{"formula": "bare (112̄0) face of AlN", "case": "neutral Mg atom on Al's site, 1.07 nm² cell", "xc": "r2SCAN+rVV10", "remark": "a state is metallic, and so sensitive to the k-mesh", "change in the cell's outward dipole (with Mg in the third atomic layer, from the slab with Mg in the fifth atomic layer) [e Å]": 0.10}
{"formula": "bare (111) surface of Cu₂O", "case": "etch step *Cu + *OH + HBr(g) → *Cu-Br + H2O(g) (HBr turning OH into H2O; once the site has reacted with 1 HBr), 1.24 nm² cell", "xc": "r2SCAN+rVV10", "remark": "the saddle covers only a later part of the step; the surface is metastable, as it has a lower form", "change in the cell's outward dipole (at the transition state, from the surface before the step) [e Å]": 0.23}
{"formula": "α-cristobalite SiO2(101) with 4.9 single silanols per nm²", "case": "reaction O-AlBr2* + H2O → O-AlBr(OH)* + HBr (co-reactant's ligand exchange; following O-H* + AlBr3 → O-AlBr2* + HBr; the grafted Al is bonded to one O and one OH of the surface), 1.63 nm² cell", "xc": "r2SCAN+rVV10", "remark": "the saddle covers only part of the step", "change in the cell's outward dipole (at the transition state, from the surface before the step) [e Å]": 0.02}